Task: estimate the r2SCAN result for an O vacancy near the amorphous SiO₂/β-Ga₂O₃(2̄01) interface (site 2.9 Å inside β-Ga₂O₃, measured from interface 1, coordinated by 4 Ga) (remark: one site in one model; shallow levels aren't counted).
Answer: stable charge state at EF = VBM of β-Ga₂O₃ 2 e and preferred charge state for Fermi level at CBM (β-Ga₂O₃) -2 e